Compound  System  Method  Remark  ¹¹⁵In nuclear quadrupole coupling constant (C_Q) [MHz]  η (EFG)
amorphous InGaZnO4 (a-InGaZnO4)  In atom (bonded to 6 O; 3.98 Å from the defect) at an O vacancy holding two H (charge 0; as two H on metals; the missing O was bonded to 3 In and 1 Zn; nearest metals In at 2.1 Å, In at 2.3 Å, Zn at 2.3 Å, In at 2.4 Å and Zn at 2.9 Å)  r²SCAN  such values missed their lab check, which had only other elements; a learned potential made the glass; includes a lasting rearrangement of the glass  -118  0.86